With RPBE on r2SCAN geometries, we obtain for Ru on the Si site in Ni2Si (#62) a local magnetic moment on Ru of 0.8 μ_B.